First-principles data

Task: estimate the DFT-HSE06 result for neutral Cd_{Zn} (site 1 of 2) in Cd2ZnS2Se (space group No. 8) (24-atom cell).
Answer: average outward movement of the atoms coordinating the defect site 0.135 Å and maximum atomic displacement in the host lattice 0.153 Å

Task: estimate the DFT-r2SCAN result for a neutral Ta-on-Cu antisite (site 2 of 2) in KCu2TaSe4 (space group Pm) (32-atom cell).
Answer: average outward movement of the atoms coordinating the defect site 0.051 Å and maximum atomic displacement in the host lattice 0.145 Å

Q: What does DFT-r2SCAN give for a neutral Au vacancy (next to 10 Au) in BaAu11Zn (space group P-1) (26-atom cell)?
A: The average outward movement of the atoms coordinating the defect site is -0.125 Å and the maximum atomic displacement in the host lattice is 0.308 Å.

Task: estimate the DFT-r2SCAN result for neutral V_{F} (site 3 of 4) in InNH5OF4 (space group No. 2) (24-atom cell).
Answer: average outward movement of the atoms coordinating the defect site -0.172 Å

Task: estimate the DFT-r2SCAN result for a neutral S vacancy in BaAg2GeS4 (space group I222) (32-atom cell).
Answer: average outward movement of the atoms coordinating the defect site -0.272 Å and maximum atomic displacement in the host lattice 0.670 Å

Q: What does DFT-r2SCAN give for a neutral Al vacancy (site 2 of 2) in Sc12ZrAl3 (space group P4/mmm) (32-atom cell)?
A: The average outward movement of the atoms coordinating the defect site is 0.059 Å and the maximum atomic displacement in the host lattice is 0.093 Å.

Task: estimate the DFT-r2SCAN result for neutral V_{Ca} in intermetallic Ca2Ir2Al3 (space group No. 12) (28-atom cell).
Answer: average outward movement of the atoms coordinating the defect site -0.022 Å and maximum atomic displacement in the host lattice 0.178 Å

Q: What does DFT-r2SCAN give for a neutral Ir vacancy in Ir2ZnGa (space group Fm-3m) (32-atom cell)?
A: The average outward movement of the atoms coordinating the defect site is -0.081 Å and the maximum atomic displacement in the host lattice is 0.112 Å.

Task: estimate the r²SCAN+D3(BJ) result for a neutral Se-on-W antisite in TaWS2Se2 (space group P3m1) (24-atom cell).
Answer: average outward movement of the atoms coordinating the defect site 0.103 Å and maximum atomic displacement in the host lattice 0.183 Å

Q: What does DFT-r2SCAN give for a neutral Pt vacancy (10-fold site) in LaPt4Zn6 (space group P-6m2) (33-atom cell)?
A: The average outward movement of the atoms coordinating the defect site is 0.005 Å and the maximum atomic displacement in the host lattice is 0.097 Å.

Task: estimate the DFT-PBEsol result for a neutral Pt vacancy (site 6 of 8) in Fe5Co3Pt8 (space group Pm) (32-atom cell).
Answer: average outward movement of the atoms coordinating the defect site -0.068 Å and maximum atomic displacement in the host lattice 0.095 Å

Q: What does DFT-r2SCAN give for a neutral Al-on-Cu antisite in HfZrPd2Cu2Al2 (space group P-4m2) (32-atom cell)?
A: The average outward movement of the atoms coordinating the defect site is 0.067 Å and the maximum atomic displacement in the host lattice is 0.093 Å.

Task: estimate the DFT-r2SCAN result for neutral V_{O} (site 6 of 9) in lanthanum yttrium scandium oxide La2Y2Sc2O9 (space group No. 8) (30-atom cell).
Answer: average outward movement of the atoms coordinating the defect site 0.093 Å and maximum atomic displacement in the host lattice 0.221 Å

Task: estimate the DFT-r2SCAN result for a neutral Sr vacancy in SrCaSi (space group F-43m) (24-atom cell).
Answer: average outward movement of the atoms coordinating the defect site 0.087 Å and maximum atomic displacement in the host lattice 0.206 Å

Q: What does DFT-r2SCAN give for neutral V_{P} (site 2 of 8) in ordered Ga0.125Al0.875P (space group No. 156) (48-atom cell)?
A: The average outward movement of the atoms coordinating the defect site is -0.164 Å and the maximum atomic displacement in the host lattice is 0.203 Å.

Q: What does DFT-r2SCAN give for neutral V_{Zr} in Sc2ZrCoCu2Al3 (space group No. 38) (36-atom cell)?
A: The average outward movement of the atoms coordinating the defect site is 0.000 Å and the maximum atomic displacement in the host lattice is 0.077 Å.

Task: estimate the DFT-r2SCAN result for neutral V_{Ru} (next to 9 Al, 1 Ni and 4 Ru) in intermetallic Ru2NiAgAl6 (space group No. 38) (30-atom cell).
Answer: average outward movement of the atoms coordinating the defect site -0.043 Å and maximum atomic displacement in the host lattice 0.223 Å

Task: estimate the DFT-r2SCAN result for neutral Ni_{Co} (site 2 of 2) in intermetallic WCo2Ni (space group No. 119) (36-atom cell).
Answer: average outward movement of the atoms coordinating the defect site 0.005 Å and maximum atomic displacement in the host lattice 0.017 Å

Task: estimate the DFT-r2SCAN result for neutral Ta_{W} (next to 4 Ta, 1 V and 9 W) in intermetallic TaVW4 (space group No. 123) (24-atom cell).
Answer: average outward movement of the atoms coordinating the defect site 0.011 Å and maximum atomic displacement in the host lattice 0.021 Å

Task: estimate the DFT-r2SCAN result for neutral V_{Ag} (next to 3 Ag and 9 Au) in intermetallic PdAu7Ag4 (space group No. 2) (24-atom cell).
Answer: average outward movement of the atoms coordinating the defect site -0.042 Å and maximum atomic displacement in the host lattice 0.084 Å

Q: What does DFT-r2SCAN give for neutral Y_{Mg} in intermetallic Mg3Y3PtGa2 (space group No. 157) (27-atom cell)?
A: The average outward movement of the atoms coordinating the defect site is 0.057 Å and the maximum atomic displacement in the host lattice is 0.099 Å.

Task: estimate the DFT-r2SCAN result for neutral V_{Nb} (site 3 of 3) in TaNbCN (space group No. 156) (48-atom cell).
Answer: average outward movement of the atoms coordinating the defect site 0.056 Å and maximum atomic displacement in the host lattice 0.090 Å

Q: What does DFT-r2SCAN give for neutral W_{Ge} in tungsten ruthenium germanide WRuGe2 (space group No. 225) (32-atom cell)?
A: The average outward movement of the atoms coordinating the defect site is 0.043 Å and the maximum atomic displacement in the host lattice is 0.061 Å.

Q: What does DFT-r2SCAN give for neutral V_{Zn} in intermetallic Ta4Ir5Zn (space group No. 123) (40-atom cell)?
A: The average outward movement of the atoms coordinating the defect site is -0.045 Å and the maximum atomic displacement in the host lattice is 0.174 Å.